DFT-HSE06 run on monoclinic LiLu2NbO6 in P2_1/c finished: theoretical band gap E_g = 5.2 eV
DFT-HSE06 run on rhombohedral Li2SrMgF6 in R3 finished: theoretical band gap E_g = 9.5 eV
DFT-HSE06 run on triclinic NaAg2F6 in P1 finished: theoretical band gap E_g = 1.3 eV
DFT-r2SCAN run on tetragonal NaMgBi in P4/nmm finished: theoretical band gap E_g = 0.7 eV
r2SCAN+U run on orthorhombic manganese orthotitanate in Fddd finished: theoretical band gap E_g = 2.5 eV
DFT-HSE06 run on monoclinic HgPtSe2 in C2/m finished: theoretical band gap E_g = 1.7 eV
DFT-HSE06 run on orthorhombic Ca2MnO3 in Fddd finished: theoretical band gap E_g = 4.3 eV
r2SCAN+rVV10 run on trigonal Tl6MgI10 in P-31c finished: theoretical band gap E_g = 1.4 eV
r2SCAN+rVV10 run on orthorhombic strontium hydroxide in Cmc2_1 finished: theoretical band gap E_g = 4.0 eV
HSEsol run on rhombohedral YAgSe2 in R-3m finished: theoretical band gap E_g = 2.4 eV
r2SCANh run on cubic sodium tungstate finished: theoretical band gap E_g = 6.7 eV
DFT-HSE06 run on TlSe-type thallium indium diselenide finished: theoretical band gap E_g = 1.1 eV; vs observed: band gap 1.1 eV
r2SCANh run on rhombohedral Ba2TaSbO6 in R3 finished: theoretical band gap E_g = 3.5 eV
GW (G₀W₀@r2SCAN) run on hexagonal Cs2KP in P6_3/mmc finished: theoretical band gap E_g = 0.8 eV
DFT-r2SCAN run on triclinic CsMoF4 in P1 finished: theoretical band gap E_g = 2.6 eV
DFT-HSE06 run on rhombohedral Ti3W2Mo4C9 in R-3m finished: theoretical band gap E_g = 0.0 eV